r2SCAN+rVV10 gives orthorhombic Te2SO7 (space group Pmn2_1) an ideal polarisation reversal field (upper limit) of 66.6 MV/cm.